First-principles data

With M08-HX, we obtain for Sr2CuCrO3S (Pmmn) (spins up-up-down-down) a net moment of 0.00 μB/atom.

Calculations on Ca$_2$NiN$_2$ (I4/mmm) with mBEEF yield a net moment of 0.00 μB/atom.

Calculations on V2Cr3Ru (R-3m) (on the lattice of Ta2Cr3Ru) with MS0 yield a net moment of 0.20 μB/atom.

Calculations on Ca$_3$CrN$_3$ (Cmcm) (same cell size and shape as Ca$_3$TiN$_3$) with SCAN+rVV10 yield a net moment of 0.14 μB/atom.